DFT results

TiAl4, film with its surfaces parallel to the (001) planes, ~10 Å slab cut parallel to the {310} planes of the cubic parent structure
functional: SCAN
workfunction: 3.80 eV

orthorhombic HfFeSi(010) surface in Pnma, no. 62, 3.9-Å-thick slab
functional: DFT (PBE)
remark: doubtful
workfunction: 3.96 eV

tetragonal HfZr2N3(001) surface in I4/mmm, no. 139, 6.8-Å-thick slab
functional: DFT (PBE)
workfunction: 2.07 eV

L11 PtCu in R-3m, (10-10) surface, 4.7 Å film
functional: DFT-LDA
workfunction: 5.49 eV

rhombohedral CaSiGe(11-20) surface in R3m, no. 160, 5.8-Å-thick slab
functional: DFT (PBEsol)
workfunction: 3.61 eV

FeB-type TiSi in Pnma, (001) surface, 9.9 Å film
functional: DFT (PBE)
workfunction: 4.08 eV

monoclinic GaAl4N5(100) surface in C2/m, no. 12, 4.2-Å-thick slab
functional: DFT (PBE)
workfunction: 4.86 eV

orthorhombic TiTaSi4(110) surface in F222, no. 22, 8.3-Å-thick slab
functional: rSCAN
workfunction: 4.29 eV